We ran HSE06 hybrid DFT on rhombohedral LaY2ScIn4 (space group #166) and found that its electronic DOS in a window of about ±0.4 eV centered on the Fermi energy is 0.507 states/eV per atom.
When Ta11NbSe48I4 (space group P2) is calculated with DFT (PBEsol) (remark: doubtful: the cells may differ in a second way, such as a distortion that only some of them made, so their differences needn't come from the stated change), the ΔE_mix vs. P4/mnc Nb3Se12I and P4/mnc Ta3Se12I is -1.52 meV per atom.